- millerite (nickel(II) sulfide): GGA-PBE density of states within about 0.4 eV of the Fermi level 0.504 states/eV per atom
- Ru3Cu4Al3 (Pm): r²SCAN density of states within about 0.4 eV of the Fermi level 0.540 states/eV per atom